crystal  symmetry  case  functional  remark  result
GaAlSb2  R3m  -  MACE-MPA-0 (machine-learned potential)  -  mean atomic volume 29.9 Å3/atom
rock salt HfC  Fm-3m, no. 225  +3.38% shear strain between [001] and [110]  DFT-LDA  without LO-TO splitting  top zone-centre optical mode 471 cm-1